According to MACE-MPA-0 (machine-learned potential), orthorhombic BiAl₁₀InBa₁₀ (#25) has a formation energy of -0.34 eV/atom.
At the PBE level, rhombohedral ordered Mg₀.₄Zn₀.₆S (#160) ((0001) biaxial strain, ε = -3%) shows a calculated smallest direct gap of 2.338 eV.